| compound | space group | case | method | remark | result |
|---|---|---|---|---|---|
| pentatantalum trisilicide | Fmmm | indium substitutional on tantalum (11-fold site), 1/20 substitution | r²SCAN+rVV10+SOC | doubtful: it includes the strain energy of another functional's geometry | ΔE_sub 3.06 eV |
| Ni3Sb | Pm-3n | neutral N interstitial, 32-atom cell | HSE06 hybrid DFT | - | average DOS within approximately ±0.4 eV of the Fermi level 0.479 states/eV per atom |
| KNaTeBr6 | P312 | neutral lithium at an interstitial site, 27-atom simulation cell, with respect to the elemental phases | r2SCAN meta-GGA | - | formation enthalpy -1.49 eV |
| Hg2InSe | C2/m | (010) surface plane, 10.2 Å thick | N12 | - | electron affinity χ 4.05 eV |
| RuPtNi3Al5 | P4mm | zinc substitutional on aluminum (site 2 of 5), 1/20 substitution | GGA-PBEsol | - | ΔE_sub 0.78 eV |
| Ba3LaS4 | P2/c | - | r²SCAN+SOC | - | average DOS within approximately ±0.4 eV of the Fermi level 0.301 states/eV per atom |
| Ir2Co3Ag | P3m1 | (11-20) surface, 4.0 Å film | SevenNet-0 (machine-learned potential) | - | specific surface energy 2.03 J/m² |
| Mo3N2 | R-3c | - | PET-OMAD-S (machine-learned potential) | - | volume 11.1 A^3/atom |